Calculations on intermetallic HfZrRu₂(331) surface (space group Fm3̄m) with r²SCAN yield a surface formation energy of 2.57 J m-2.

With r2SCAN+rVV10, we obtain for F₃₂Ge₇Hf₃TcTi(100) surface (space group Cm) a surface formation energy of 0.23 J m-2.

Calculations on the (101) surface of As2Se2S (space group Pnma) with r2SCAN+D4 yield a surface formation energy of 0.18 J m-2.

With r²SCAN, we obtain for a (001) slab of MgTiN₂ (magnesium titanium nitride) (space group Pmc2₁) a surface formation energy of 1.02 J m-2.

With r²SCAN, we obtain for Hf₂₃N₁₆O₂₄Ti(001) surface (space group Pmm2) a surface formation energy of 1.32 J m-2.

Calculations on the (100) surface of Ir6BeZnGa4 (space group P4mm) with r²SCAN yield a surface formation energy of 1.91 J m-2.

With r2SCAN+rVV10, we obtain for CCl₄CuGaO(011) surface (space group P1̄) (remark: perhaps lowered by a distortion) a surface formation energy of 0.11 J m-2.

Calculations on a (103) slab of Cs₈PdI₆ (cesium palladium iodide) (space group I4/mmm) with r2SCAN+rVV10 yield a surface formation energy of 0.24 J m-2.

Calculations on a (100) slab of Li₈Mg₃Zn₃S₁₀ (lithium magnesium zinc sulfide) (space group Pmm2) with r²SCAN yield a surface formation energy of 0.61 J m-2.

Calculations on Ga₂GePt₃Si₃(101) surface (space group Imm2) with r²SCAN yield a surface formation energy of 0.95 J m-2.

With PBEsol, we obtain for a (0001) slab of V₃Re₄N₆ (vanadium rhenium nitride) (space group P6̄m2) a surface formation energy of 2.44 J m-2.

Calculations on the (113) surface of Y2PtSi6 (space group Cmce) with r²SCAN yield a surface formation energy of 1.51 J m-2.